Relaxed structures from a DFT study of interstitial H in amorphous In-Ga-Zn oxide (In:Ga:Zn = 4:1:1)

They can include metastable forms and reference structures, such as a clean host or a free molecule. Learned potentials proposed many of the starting structures, and made any amorphous part.

A periodic cell (Ga12HIn48O102Zn12, charge +1), relaxed in r2SCAN:
175
Lattice="13.1745 0 0 0 13.1745 0 0 0 13.1745" pbc="T T T"
O 7.007 9.452 0.081
In 7.752 0.342 0.18
In 10.237 3.712 0.274
Zn 3.628 8.683 0.322
In 5.654 11.059 0.334
O 1.195 12.717 0.442
Ga 2.891 0.199 0.481
Ga 10.941 7.155 0.517
O 7.791 6.556 0.589
O 12.747 7.213 0.735
O 1.395 3.425 0.79
O 4.88 7.153 0.851
Ga 6.593 7.909 0.904
Ga 10.709 10.671 0.857
O 6.246 1.8 1.115
In 0.541 5.402 1.24
O 12.617 10.346 1.155
O 8.986 1.659 1.338
Zn 12.983 2.5 1.307
O 2.095 9.703 1.259
O 4.054 12.227 1.384
O 11.208 12.433 1.379
O 3.505 1.652 1.452
O 3.842 4.711 1.562
O 6.992 12.266 1.737
O 11.983 4.251 1.785
O 4.77 9.746 1.876
O 9.21 4.321 2.008
In 0.426 8.632 2.144
In 0.014 12.32 2.111
Zn 5.375 0.355 2.187
In 7.568 3.02 2.194
Ga 2.894 3.21 2.185
O 10.202 7.23 2.198
O 9.664 10.179 2.336
O 1.528 6.736 2.439
Ga 3.211 10.824 2.378
In 10.454 0.799 2.488
In 5.117 5.942 2.622
In 8.418 6.272 2.637
O 12.652 1.157 2.658
O 6.784 7.729 2.771
Zn 8.294 11.459 2.966
O 6.811 4.908 3.2
O 1.785 11.967 3.166
Ga 10.305 8.739 3.293
O 1.49 3.279 3.45
In 10.8 4.242 3.549
O 12.092 8.839 3.601
In 5.559 9.233 3.735
O 4.215 7.447 3.806
O 4.144 3.3 3.85
O 10.286 2.26 3.987
Ga 2.325 7.138 3.991
O 9.526 12.747 4.025
O 4.909 0.428 4.068
O 7.171 2.402 4.169
O 1.55 8.784 4.183
O 3.941 10.852 4.226
O 6.993 10.752 4.326
In 13.159 2.058 4.474
O 9.403 5.51 4.506
Ga 5.372 2.179 4.613
O 9.206 8.324 4.681
In 2.841 12.887 4.727
O 12.369 3.941 4.932
In 2.557 3.82 5.144
In 8.836 1.384 5.228
O 2.71 5.87 5.227
Zn 2.471 9.973 5.339
In 7.693 4.629 5.355
Zn 12.683 8.638 5.401
O 12.528 0.306 5.505
In 5.826 12.112 5.496
O 1.81 1.383 5.628
In 10.869 12.125 5.604
O 6.069 8.429 5.72
In 4.693 6.72 5.751
In 7.99 9.531 5.861
O 5.869 5.134 6.148
Zn 9.75 6.988 6.103
O 7.227 0.344 6.236
O 11.808 10.361 6.229
Zn 12.263 5.255 6.281
O 1.593 11.742 6.282
O 5.17 2.402 6.429
O 11.721 7.147 6.401
O 4.156 12.967 6.487
O 8.393 3.034 6.558
O 9.251 11.057 6.579
O 9.928 0.455 6.825
Ga 0.607 0.324 6.942
O 0.989 8.681 6.887
O 3.678 9.873 6.895
H 12.224 2.518 7.102
O 2.613 3.667 7.168
O 8.471 5.783 7.177
O 6.6 10.854 7.23
O 3.714 7.249 7.437
In 3.455 1.803 7.468
O 9.076 8.497 7.459
In 6.812 2.075 7.626
O 0.594 5.533 7.56
In 0.236 10.557 7.575
In 5.504 9.099 7.711
O 12.727 2.027 7.779
O 11.346 4.458 7.835
In 3.188 11.754 7.831
In 8.147 12.38 7.82
Zn 6.338 5.432 8.024
Ga 2.616 8.65 8.059
In 12.945 7.371 8.242
In 10.314 10.051 8.173
O 12.685 12.47 8.221
O 2.001 0.475 8.292
In 9.355 4.205 8.26
In 2.662 5.508 8.269
In 10.95 0.812 8.563
O 6.471 7.379 8.574
In 13.1 3.972 8.884
O 12.172 9.34 8.852
O 1.967 10.3 8.872
O 6.99 3.706 9.006
O 7.125 0.589 9.095
O 9.644 2.35 9.2
O 4.594 5.341 9.163
O 1.772 7.381 9.191
In 8.533 7.439 9.154
O 9.815 11.992 9.169
O 4.204 1.867 9.454
O 4.365 9.005 9.489
O 4.107 12.176 9.688
O 1.688 4.461 9.884
O 9.31 5.646 9.973
O 9.744 9.119 10.137
Zn 13.069 12.217 10.152
In 5.171 3.687 10.319
In 5.233 7.199 10.345
In 2.511 0.632 10.392
O 12.398 6.953 10.366
O 11.735 0.564 10.509
In 5.554 0.273 10.555
In 3.227 10.446 10.6
In 8.204 2.272 10.675
O 12.113 3.787 10.75
Zn 11.124 5.523 10.817
In 11.83 9.005 10.98
O 1.607 11.943 11.01
O 7.532 7.669 11.069
O 0.973 1.846 11.218
In 1.387 7.146 11.214
In 10.228 12.306 11.253
O 6.211 2.131 11.394
Ga 12.294 2.064 11.41
O 12.025 11.114 11.428
O 5.872 5.465 11.553
O 0.76 9.071 11.612
O 8.998 0.693 11.747
O 3.54 7.374 11.706
In 1.752 3.671 11.813
In 8.024 5.692 11.874
O 3.84 3.64 12.026
In 8.651 9.265 11.987
O 3.757 0.67 12.086
O 6.434 12.393 12.111
O 8.579 3.702 12.171
O 4.012 10.248 12.422
O 1.668 5.646 12.598
O 10.411 5.736 12.649
In 0.818 10.811 12.716
In 4.018 5.614 12.805
O 10.591 8.779 12.839
O 9.379 11.147 12.755
Zn 4.831 2.215 12.995
O 11.638 2.194 13.099

A periodic cell (Ga12HIn48O102Zn12, charge +1), relaxed in HSE06:
175
Lattice="13.1745 0 0 0 13.1745 0 0 0 13.1745" pbc="T T T"
O 7.031 9.445 0.089
In 7.748 0.32 0.186
In 10.255 3.763 0.254
Zn 3.634 8.693 0.344
In 5.665 11.043 0.33
O 1.216 12.705 0.441
Ga 2.907 0.196 0.468
Ga 10.945 7.176 0.518
O 7.738 6.494 0.587
O 1.395 3.462 0.797
O 4.885 7.156 0.846
O 12.739 7.229 0.772
Ga 6.604 7.899 0.896
Ga 10.729 10.702 0.884
O 6.254 1.786 1.111
In 0.544 5.428 1.227
O 12.631 10.368 1.163
Zn 12.972 2.543 1.325
O 2.101 9.709 1.276
O 8.971 1.589 1.364
O 3.499 1.666 1.418
O 4.06 12.222 1.371
O 11.237 12.447 1.425
O 3.862 4.72 1.561
O 6.995 12.24 1.731
O 11.986 4.294 1.795
O 4.787 9.754 1.881
O 9.212 4.279 1.986
In 0.041 12.357 2.11
Zn 5.392 0.33 2.188
In 7.589 2.971 2.208
Ga 2.902 3.216 2.171
O 10.138 7.263 2.164
In 0.43 8.645 2.154
O 9.684 10.195 2.349
O 1.556 6.753 2.404
Ga 3.217 10.83 2.38
In 10.456 0.796 2.519
In 5.15 5.943 2.608
In 8.414 6.223 2.602
O 12.655 1.186 2.672
O 6.792 7.713 2.762
Zn 8.296 11.459 2.986
O 6.819 4.883 3.198
O 1.795 11.994 3.167
Ga 10.292 8.734 3.293
O 1.523 3.264 3.465
In 10.799 4.221 3.549
O 12.082 8.796 3.591
In 5.571 9.221 3.731
O 4.164 3.273 3.839
O 4.241 7.43 3.802
O 10.233 2.267 3.979
Ga 2.345 7.138 3.959
O 4.91 0.399 4.072
O 9.537 12.745 4.052
O 7.164 2.349 4.156
O 1.546 8.762 4.194
O 3.923 10.823 4.219
O 6.983 10.745 4.346
In 0.028 2.056 4.487
O 9.4 5.501 4.465
Ga 5.376 2.149 4.614
O 9.224 8.358 4.715
In 2.85 12.866 4.741
O 12.362 3.916 4.923
In 2.612 3.835 5.12
In 8.828 1.381 5.24
O 2.721 5.874 5.196
Zn 2.471 9.956 5.349
In 7.703 4.654 5.358
Zn 12.664 8.641 5.404
O 12.526 0.319 5.513
In 5.836 12.11 5.516
O 1.817 1.351 5.637
In 10.872 12.136 5.628
O 6.059 8.438 5.73
In 4.682 6.732 5.757
In 7.989 9.539 5.883
O 5.876 5.163 6.131
Zn 9.752 7.008 6.118
O 7.235 0.332 6.246
O 11.82 10.381 6.224
Zn 12.264 5.238 6.282
O 1.591 11.731 6.296
O 5.167 2.362 6.431
O 11.726 7.138 6.414
O 8.366 3.039 6.544
O 4.156 12.931 6.485
O 9.257 11.057 6.608
O 9.928 0.46 6.835
Ga 0.608 0.309 6.944
O 0.984 8.687 6.911
O 3.675 9.864 6.915
H 12.218 2.502 7.116
O 2.64 3.672 7.13
O 8.483 5.773 7.144
O 6.609 10.841 7.242
O 3.687 7.229 7.437
In 3.446 1.806 7.469
O 9.06 8.506 7.491
In 6.812 2.076 7.628
O 0.577 5.527 7.58
In 0.233 10.554 7.583
In 5.502 9.102 7.717
O 12.715 2.017 7.795
O 11.334 4.42 7.816
In 3.177 11.748 7.836
In 8.147 12.383 7.83
Zn 6.329 5.433 8.016
Ga 2.616 8.645 8.079
In 9.348 4.212 8.248
In 12.947 7.377 8.241
In 10.304 10.059 8.191
O 12.692 12.466 8.224
O 2.009 0.474 8.294
In 2.636 5.487 8.268
In 10.936 0.829 8.57
O 6.464 7.381 8.602
O 12.158 9.348 8.845
In 13.078 3.963 8.881
O 1.971 10.3 8.888
O 6.956 3.713 8.985
O 7.099 0.579 9.078
O 9.593 2.349 9.178
O 4.564 5.332 9.156
O 1.767 7.366 9.202
In 8.525 7.47 9.189
O 9.812 12.011 9.176
O 4.184 1.871 9.452
O 4.349 8.996 9.48
O 4.118 12.179 9.677
O 1.688 4.378 9.847
O 9.3 5.658 9.943
O 9.744 9.161 10.146
Zn 13.069 12.234 10.154
In 5.158 3.684 10.304
O 12.388 6.976 10.348
In 5.162 7.167 10.306
In 2.508 0.645 10.39
O 11.722 0.589 10.51
In 5.555 0.276 10.553
In 3.251 10.472 10.598
In 8.208 2.273 10.691
O 12.086 3.787 10.726
Zn 11.113 5.543 10.802
In 11.824 9.023 10.971
O 1.617 11.951 11.011
O 7.595 7.675 11.101
O 0.976 1.851 11.249
In 1.378 7.175 11.218
In 10.228 12.315 11.249
O 6.21 2.143 11.367
Ga 12.298 2.081 11.413
O 12.027 11.132 11.421
O 5.859 5.486 11.52
O 0.728 9.074 11.637
O 8.971 0.676 11.74
O 3.524 7.349 11.704
In 1.763 3.68 11.807
In 8.001 5.694 11.856
O 3.845 3.659 12.022
In 8.679 9.276 12.007
O 3.757 0.671 12.068
O 8.608 3.725 12.14
O 6.415 12.401 12.12
O 4.042 10.224 12.404
O 1.627 5.646 12.56
O 10.429 5.758 12.646
In 0.796 10.824 12.708
In 4.027 5.619 12.808
O 10.608 8.783 12.823
O 9.418 11.157 12.763
Zn 4.836 2.213 12.988
O 11.639 2.247 13.096

A periodic cell (Ga12HIn48O102Zn12, charge +1), relaxed in r2SCAN:
175
Lattice="13.1745 0 0 0 13.1745 0 0 0 13.1745" pbc="T T T"
O 7.006 9.465 0.062
In 7.76 0.351 0.166
In 10.175 3.666 0.225
Zn 3.622 8.688 0.319
In 5.655 11.069 0.322
O 1.191 12.721 0.44
Ga 2.885 0.203 0.495
Ga 10.931 7.14 0.496
O 7.808 6.594 0.569
O 12.741 7.204 0.718
O 1.388 3.439 0.82
Ga 10.705 10.684 0.834
O 4.884 7.152 0.853
Ga 6.586 7.928 0.892
O 6.24 1.791 1.114
O 12.612 10.353 1.135
In 0.538 5.407 1.236
O 9.008 1.693 1.314
Zn 12.972 2.499 1.295
O 2.097 9.702 1.271
O 4.062 12.234 1.384
O 11.207 12.442 1.382
O 3.479 1.666 1.463
O 3.82 4.732 1.59
O 7.016 12.277 1.729
O 12.009 4.243 1.863
O 9.168 4.34 1.948
O 4.788 9.752 1.859
In 0.422 8.634 2.12
In 0.015 12.305 2.107
Zn 5.393 0.335 2.196
In 7.546 3.02 2.19
Ga 2.872 3.223 2.202
O 10.212 7.215 2.19
O 9.662 10.18 2.313
O 1.525 6.745 2.427
Ga 3.217 10.826 2.373
In 10.45 0.803 2.492
In 5.117 5.963 2.63
In 8.406 6.297 2.62
O 12.655 1.158 2.654
O 6.777 7.737 2.761
Zn 8.311 11.466 2.962
O 6.813 4.919 3.215
O 1.796 11.991 3.152
Ga 10.309 8.741 3.271
O 1.469 3.335 3.525
In 10.719 4.237 3.476
O 12.093 8.844 3.571
In 5.561 9.251 3.734
O 4.149 3.263 3.83
O 4.211 7.471 3.808
O 10.251 2.284 3.976
Ga 2.324 7.134 3.982
O 9.544 12.76 4.03
O 4.916 0.387 4.074
O 7.162 2.356 4.138
O 1.521 8.76 4.209
O 3.94 10.813 4.211
O 7.005 10.767 4.319
In 0.138 1.946 4.463
O 9.417 5.51 4.483
Ga 5.374 2.136 4.601
O 9.198 8.328 4.653
In 2.841 12.824 4.774
O 12.233 3.769 5.129
In 8.825 1.381 5.227
In 2.657 3.812 5.186
O 2.728 5.862 5.205
In 7.682 4.678 5.362
Zn 12.735 8.685 5.366
Zn 2.487 9.935 5.356
O 12.604 0.28 5.521
In 5.857 12.113 5.517
In 10.908 12.145 5.623
O 1.888 1.378 5.654
O 6.09 8.441 5.718
H 11.668 3.364 5.821
In 4.69 6.763 5.76
In 8.01 9.557 5.85
O 5.843 5.149 6.146
Zn 9.751 7.033 6.095
O 11.842 10.365 6.2
O 1.685 11.63 6.24
O 7.239 0.357 6.255
Zn 12.267 5.404 6.305
O 5.163 2.408 6.411
O 11.723 7.232 6.38
O 8.377 3.06 6.526
O 4.199 12.951 6.51
O 9.281 11.078 6.555
O 9.947 0.477 6.829
O 1.015 8.67 6.908
O 3.731 9.83 6.907
Ga 0.55 0.489 7.088
O 8.48 5.821 7.135
O 2.62 3.654 7.204
O 6.641 10.862 7.236
In 3.474 1.777 7.479
O 3.7 7.207 7.457
O 9.078 8.523 7.451
In 0.272 10.577 7.545
In 6.812 2.095 7.616
O 0.587 5.555 7.552
O 11.313 4.428 7.693
In 5.552 9.111 7.732
O 12.82 1.983 7.827
In 3.212 11.722 7.828
In 8.193 12.407 7.833
Zn 6.274 5.431 8.032
Ga 2.643 8.634 8.07
In 9.344 4.25 8.238
In 10.331 10.067 8.167
O 12.688 12.439 8.21
O 2.049 0.418 8.299
In 2.645 5.496 8.309
In 12.974 7.409 8.269
In 11.043 1.022 8.481
O 6.472 7.363 8.571
In 13.101 3.857 8.735
O 12.189 9.367 8.849
O 1.994 10.278 8.877
O 6.961 3.729 8.99
O 7.132 0.623 9.101
In 8.534 7.455 9.143
O 9.599 2.393 9.157
O 4.574 5.346 9.204
O 1.786 7.376 9.22
O 9.782 11.938 9.17
O 4.2 1.866 9.468
O 4.399 9.001 9.506
O 4.123 12.163 9.693
O 1.638 4.415 9.852
O 9.323 5.665 9.95
O 9.75 9.097 10.133
Zn 13.038 12.224 10.128
In 5.164 3.687 10.339
In 2.503 0.624 10.402
O 12.395 6.97 10.37
In 5.236 7.204 10.366
O 11.703 0.585 10.464
In 5.549 0.275 10.551
In 8.178 2.261 10.638
O 12.076 3.757 10.619
In 3.232 10.444 10.601
Zn 11.151 5.501 10.792
In 11.82 9.018 10.975
O 1.589 11.943 10.987
O 7.52 7.676 11.056
In 1.371 7.158 11.235
In 10.213 12.327 11.204
O 0.972 1.825 11.27
O 6.199 2.132 11.401
Ga 12.291 2.077 11.359
O 12.014 11.13 11.426
O 5.864 5.471 11.574
O 0.743 9.079 11.625
O 9.009 0.725 11.745
O 3.526 7.384 11.732
In 1.741 3.671 11.79
In 8.02 5.708 11.857
O 3.826 3.643 12.042
In 8.651 9.274 11.974
O 3.751 0.665 12.095
O 8.538 3.71 12.122
O 6.444 12.4 12.103
O 4 10.262 12.428
O 1.653 5.631 12.585
O 10.43 5.7 12.636
In 0.798 10.837 12.689
O 9.386 11.162 12.728
In 4.005 5.616 12.819
O 10.582 8.772 12.835
Zn 4.814 2.207 13.002
O 11.658 2.252 13.062

A periodic cell (Ga12HIn48O102Zn12, charge +1), relaxed in HSE06:
175
Lattice="13.1745 0 0 0 13.1745 0 0 0 13.1745" pbc="T T T"
O 7.029 9.453 0.059
In 7.753 0.347 0.173
In 10.164 3.684 0.203
Zn 3.628 8.696 0.334
In 5.671 11.054 0.315
O 1.211 12.704 0.434
Ga 2.903 0.194 0.485
Ga 10.933 7.143 0.497
O 7.764 6.546 0.561
O 12.732 7.206 0.749
O 1.387 3.468 0.826
O 4.89 7.151 0.854
Ga 6.592 7.922 0.891
Ga 10.72 10.714 0.858
O 6.251 1.778 1.114
O 12.624 10.375 1.13
In 0.543 5.424 1.231
O 9.009 1.649 1.328
Zn 12.957 2.538 1.309
O 2.113 9.692 1.301
O 3.473 1.675 1.428
O 4.073 12.226 1.375
O 11.231 12.454 1.425
O 3.842 4.734 1.593
O 7.031 12.258 1.721
O 9.168 4.3 1.932
O 12.02 4.276 1.888
O 4.82 9.758 1.859
In 0.427 8.641 2.116
In 0.042 12.333 2.101
Zn 5.418 0.304 2.203
In 7.564 2.975 2.211
Ga 2.881 3.223 2.191
O 10.151 7.242 2.158
O 9.681 10.197 2.325
O 1.55 6.758 2.397
Ga 3.227 10.825 2.374
In 10.452 0.8 2.524
In 5.144 5.961 2.622
In 8.398 6.25 2.582
O 12.66 1.179 2.664
O 6.788 7.721 2.757
Zn 8.316 11.469 2.985
O 1.807 12.018 3.15
O 6.819 4.894 3.22
Ga 10.299 8.737 3.265
O 1.503 3.311 3.536
In 10.716 4.222 3.473
O 12.087 8.796 3.547
In 5.572 9.244 3.732
O 4.165 3.233 3.825
O 4.234 7.457 3.803
O 10.215 2.29 3.976
Ga 2.341 7.133 3.953
O 4.916 0.354 4.08
O 7.155 2.27 4.115
O 9.559 12.765 4.064
O 1.51 8.732 4.232
O 3.921 10.775 4.198
O 6.996 10.769 4.34
O 9.414 5.511 4.439
In 0.168 1.943 4.469
Ga 5.377 2.104 4.603
O 9.222 8.374 4.686
In 2.849 12.8 4.786
O 12.239 3.759 5.111
In 8.821 1.382 5.244
In 2.698 3.826 5.165
O 2.742 5.863 5.175
In 7.702 4.731 5.379
Zn 12.73 8.69 5.353
Zn 2.487 9.918 5.367
O 12.591 0.31 5.536
In 5.872 12.118 5.543
O 1.89 1.344 5.665
O 6.082 8.454 5.725
In 10.916 12.156 5.657
H 11.685 3.372 5.816
In 4.679 6.782 5.765
In 8.013 9.578 5.869
O 5.857 5.189 6.137
Zn 9.767 7.078 6.109
O 11.873 10.385 6.167
O 1.691 11.614 6.246
O 7.254 0.35 6.278
Zn 12.267 5.394 6.315
O 5.163 2.371 6.413
O 11.736 7.228 6.396
O 8.346 3.076 6.506
O 4.199 12.92 6.509
O 9.297 11.082 6.588
O 9.95 0.486 6.858
O 1.018 8.677 6.938
O 3.734 9.821 6.928
Ga 0.553 0.484 7.089
O 8.523 5.832 7.109
O 2.647 3.664 7.17
O 6.653 10.854 7.248
In 3.463 1.781 7.476
O 3.672 7.188 7.453
O 9.052 8.539 7.481
In 0.267 10.573 7.542
In 6.814 2.103 7.616
O 11.306 4.344 7.644
O 0.566 5.556 7.581
In 5.556 9.116 7.738
In 3.202 11.716 7.831
O 12.849 1.976 7.862
In 8.197 12.413 7.853
Zn 6.222 5.424 8.039
Ga 2.648 8.632 8.091
In 9.347 4.269 8.225
In 10.306 10.066 8.206
O 12.695 12.433 8.197
O 2.058 0.415 8.299
In 2.623 5.483 8.311
In 12.982 7.426 8.272
In 11.045 1.109 8.469
O 6.459 7.358 8.585
In 13.092 3.859 8.736
O 12.17 9.379 8.84
O 2.003 10.279 8.893
O 6.916 3.735 8.974
O 7.114 0.63 9.097
O 9.546 2.41 9.133
O 4.539 5.343 9.215
O 1.785 7.367 9.235
In 8.517 7.463 9.16
O 9.724 11.893 9.207
O 4.175 1.871 9.467
O 4.396 8.994 9.504
O 4.138 12.165 9.681
O 1.642 4.36 9.832
O 9.317 5.673 9.926
O 9.751 9.085 10.145
Zn 13.027 12.245 10.109
In 5.141 3.682 10.331
In 2.495 0.639 10.397
O 11.675 0.613 10.444
O 12.39 6.986 10.354
In 5.197 7.191 10.352
In 5.544 0.279 10.551
In 8.166 2.256 10.64
O 12.041 3.754 10.581
In 3.26 10.471 10.598
Zn 11.143 5.519 10.791
In 11.812 9.022 10.969
O 1.587 11.958 10.976
O 7.542 7.672 11.068
In 1.37 7.183 11.242
In 10.204 12.338 11.197
O 0.967 1.84 11.28
O 6.188 2.141 11.382
Ga 12.289 2.094 11.351
O 12.011 11.147 11.405
O 5.847 5.483 11.552
O 8.983 0.717 11.74
O 3.518 7.368 11.74
O 0.707 9.077 11.654
In 1.75 3.678 11.789
In 7.988 5.705 11.84
O 3.825 3.659 12.044
In 8.676 9.267 11.985
O 3.745 0.662 12.077
O 8.55 3.725 12.085
O 6.425 12.416 12.115
O 4.03 10.244 12.411
O 1.621 5.633 12.559
O 10.445 5.699 12.64
In 0.754 10.863 12.655
O 9.426 11.156 12.725
In 4.009 5.62 12.826
O 10.593 8.758 12.816
Zn 4.814 2.202 13.002
O 11.659 2.303 13.049

A periodic cell (Ga12HIn48O102Zn12, charge +1), relaxed in r2SCAN:
175
Lattice="13.1745 0 0 0 13.1745 0 0 0 13.1745" pbc="T T T"
O 7.026 9.467 0.092
In 7.779 0.353 0.172
In 10.249 3.71 0.263
Zn 3.64 8.695 0.328
In 5.668 11.069 0.323
O 1.198 12.739 0.435
Ga 2.899 0.21 0.489
Ga 10.959 7.146 0.499
O 7.824 6.586 0.571
O 12.764 7.224 0.733
O 1.408 3.434 0.806
O 4.894 7.156 0.851
Ga 6.602 7.92 0.902
Ga 10.728 10.698 0.851
O 6.266 1.8 1.12
In 0.551 5.413 1.241
O 12.629 10.365 1.161
O 9.016 1.682 1.332
O 2.108 9.722 1.261
O 3.517 1.671 1.445
Zn 13.011 2.524 1.401
O 4.075 12.238 1.374
O 11.222 12.46 1.374
O 3.849 4.705 1.57
O 7.015 12.28 1.729
O 11.986 4.27 1.782
O 4.786 9.752 1.865
O 9.211 4.335 1.987
In 0.443 8.642 2.143
In 0.028 12.347 2.117
Zn 5.394 0.352 2.194
In 7.575 3.029 2.195
Ga 2.891 3.208 2.221
O 10.216 7.225 2.183
O 9.684 10.194 2.327
O 1.565 6.747 2.412
Ga 3.235 10.841 2.381
In 10.464 0.811 2.505
In 5.109 5.952 2.629
In 8.42 6.288 2.631
O 12.647 1.165 2.719
O 6.787 7.732 2.766
Zn 8.307 11.463 2.964
O 6.81 4.914 3.182
O 1.81 11.992 3.151
Ga 10.317 8.742 3.275
O 1.46 3.239 3.474
In 10.792 4.276 3.532
O 12.101 8.836 3.589
In 5.56 9.237 3.737
O 4.218 7.457 3.813
O 4.113 3.296 3.871
O 10.311 2.281 4.012
Ga 2.327 7.125 3.989
O 9.532 12.766 4.035
O 4.906 0.432 4.068
O 7.173 2.431 4.186
O 1.55 8.768 4.185
O 3.968 10.843 4.218
O 6.999 10.761 4.316
O 9.383 5.517 4.492
In 13.058 2.083 4.58
Ga 5.36 2.181 4.608
O 9.205 8.335 4.658
In 2.782 12.891 4.771
O 12.358 4.023 4.909
In 8.845 1.393 5.238
In 2.512 3.796 5.177
O 2.731 5.841 5.199
In 7.675 4.627 5.337
Zn 2.487 9.968 5.322
Zn 12.691 8.627 5.389
O 12.548 0.275 5.547
In 5.819 12.118 5.483
In 10.88 12.131 5.62
O 1.793 1.403 5.687
O 6.081 8.424 5.72
In 4.686 6.721 5.758
In 7.993 9.543 5.846
O 5.852 5.12 6.144
Zn 9.737 7.011 6.089
O 7.221 0.356 6.238
O 11.804 10.347 6.22
O 1.659 11.64 6.233
Zn 12.196 5.268 6.3
O 5.154 2.413 6.424
O 11.702 7.172 6.387
O 4.16 12.968 6.491
O 8.405 3.042 6.577
O 9.259 11.064 6.556
O 9.905 0.464 6.859
O 0.983 8.644 6.888
O 3.7 9.827 6.893
Ga 0.542 0.493 7.075
O 8.438 5.807 7.127
O 2.58 3.64 7.217
O 6.606 10.868 7.225
In 3.457 1.778 7.47
O 0.617 5.519 7.495
O 3.702 7.207 7.452
O 9.064 8.513 7.453
In 0.26 10.553 7.528
In 6.792 2.079 7.609
In 5.522 9.102 7.715
O 12.769 1.975 7.839
In 3.198 11.719 7.815
In 8.171 12.39 7.813
O 11.326 4.739 8.013
Zn 6.311 5.434 8.016
Ga 2.603 8.62 8.035
In 9.327 4.266 8.218
In 12.929 7.331 8.234
In 10.338 10.049 8.15
O 12.697 12.425 8.22
O 2.036 0.419 8.31
In 2.637 5.49 8.309
In 11.049 0.897 8.502
O 6.461 7.361 8.571
In 13.133 3.84 8.679
O 12.188 9.332 8.842
O 1.981 10.272 8.865
O 7.02 3.702 9.002
O 7.191 0.644 9.111
O 4.576 5.318 9.182
O 1.766 7.359 9.195
In 8.51 7.485 9.161
O 9.811 11.962 9.151
O 9.806 2.489 9.299
O 4.231 1.859 9.451
O 4.401 9.001 9.502
O 4.129 12.163 9.683
O 1.525 4.465 9.917
O 9.25 5.673 9.97
H 10.95 3.181 10.07
O 9.746 9.111 10.137
Zn 13.067 12.147 10.129
In 5.196 3.679 10.326
In 2.526 0.594 10.393
O 12.408 6.957 10.372
In 5.241 7.206 10.358
In 5.568 0.274 10.547
O 11.733 0.512 10.498
O 11.79 3.546 10.543
In 8.206 2.268 10.65
In 3.237 10.426 10.591
Zn 11.082 5.606 10.722
In 11.841 9.01 10.97
O 1.609 11.923 11.008
O 7.504 7.692 11.073
O 0.996 1.851 11.227
In 1.387 7.144 11.219
In 10.211 12.284 11.209
O 6.223 2.131 11.403
O 12.025 11.101 11.44
Ga 12.349 1.925 11.462
O 5.877 5.462 11.557
O 0.774 9.072 11.616
O 9.027 0.71 11.735
O 3.542 7.37 11.712
In 1.794 3.661 11.832
In 8.014 5.696 11.866
O 3.861 3.644 12.026
In 8.662 9.263 11.996
O 3.76 0.675 12.085
O 8.603 3.707 12.142
O 6.458 12.404 12.101
O 4.026 10.252 12.416
O 1.674 5.638 12.594
O 10.481 5.715 12.609
In 0.833 10.812 12.725
In 4.026 5.619 12.818
O 10.6 8.769 12.828
O 9.392 11.155 12.75
Zn 4.84 2.214 13.008
O 11.718 2.244 13.115
